Calculated properties

We ran HSE06-D3//r2SCAN+rVV10 on HfCp2Cl2 adsorbed on α-cristobalite SiO2(101) with 4.9 single silanols per nm² (molecular adsorption, coverage 0.61 nm⁻²) (remark: the same calculation in r2SCAN+rVV10 missed its lab check) and found that its ΔE_ads (negative means binding) is -0.99 eV. We ran LAK on r2SCAN geometries on an O atom (bonded to 1 In, 2 Ga and 1 Zn at 1.95 to 2.24 Å) in a-InGaZnO4 (cooling rate 3 K/ps) (pristine, quenched model 3) (remark: such values missed their lab check; a learned potential made the glass) and found that its nuclear quadrupole coupling constant C_Q of ¹⁷O is -2.41 MHz.